Compound  Space group  Theory  Calculated Eg (direct) [eV]
Au1 O1 Te1 Y1  No. 67  GW (G0W0 from r2SCAN)  0.803